Calculated properties

r2SCAN+rVV10 gives the reaction [C4H9S]* + TiCl4 → Cl* + [C4H9S]TiCl3 at a full inhibitor layer of butanethiol (bound by BuSH → C4H9S* + ½ H2; 5.7 per nm²), less one molecule per cell, on clean (0001) facet of Ru (simulation cell cross-section 1.57 nm²) (remark: not checked against measurements; the separated products may be too high) an overall energy change of reaction from isolated reactants to isolated products of 1.27 eV.
RPBE//rev-vdW-DF2 gives BHCl* → BH* + Cl* on Mo(110) (remark: not checked against measurements) a reaction energy with each species adsorbed separately of -0.65 eV.